When a free-standing (111) film of 5 cation layers cut from monoclinic (P21/c) Hf0.5Zr0.5O2 (Hf and Zr in alternate planes, with 1 × (O replaced by 2 F) on each face per 49 Å² cell) is calculated with one-shot HSE06 on r²SCAN+rVV10 orbitals and geometries (remark: this method missed its lab check; the k-mesh can miss a band edge), the ionisation energy (from the bulk band edge, face with the higher vacuum level) is 8.71 eV and the ionisation energy (from the bulk band edge, face with the lower vacuum level) is 8.69 eV. We ran HSE06 on r²SCAN+rVV10 geometries on a freestanding ZrO2 membrane with (010) faces and 5 cation layers, derived from the polar oIII polymorph (Pca2_1) (polar axis: c, adsorbates: none) (remark: this method missed its lab check; it may have no barrier to the lower form; only metastable; the k-mesh can miss a band edge) and found that its ionisation energy (from the bulk band edge, face with the higher vacuum level) is 8.43 eV and its ionisation energy (from the bulk band edge, face with the lower vacuum level) is 8.38 eV. When a freestanding HfO2 membrane with (110) faces and 8 cation layers, derived from the polar oIII polymorph (Pca2_1) (polar direction c, strained -1.5% along both in-plane directions, no surface passivation) is calculated with HSE06 on r²SCAN+rVV10 geometries (remark: this method missed its lab check; the k-mesh can miss a band edge), the ionisation energy (from the bulk band edge, mean of both faces) is 6.93 eV.